We ran DFT (LDA) on anatase TiO$_{2}$ (remark: doubtful: it includes the strain energy of another functional's geometry) and found that its formation energy is -3.43 eV/atom. Measurements on it find a formation enthalpy of -939.7 kJ/mol (anatase, 298 K). When rhombohedral ZnCS$_{3}$ in R-3c is calculated with PBE+D3(BJ) (remark: doubtful: it includes the strain energy of another functional's geometry), the formation energy is -0.09 eV/atom.